Simulation summary

Q: What does r²SCAN+rVV10 give for amorphous Hf87Y13 oxynitride with 23% N (remark: a learned potential made the glass)?
A: The mass per unit volume is 9.232 g/cm³, the modulus of elasticity in tension is 158 GPa, the average cation coordination is 6.16, the mean bond length ⟨d⟩ is 2.152 Å and the formation energy per atom (E_form) is -3.27 eV atom⁻¹.

Task: estimate the r2SCAN result for amorphous Si₀.₆₆Mg₀.₁₉Zr₀.₁₅O₁.₅N₀.₂ (remark: a learned potential made the glass).
Answer: static relative permittivity 7.59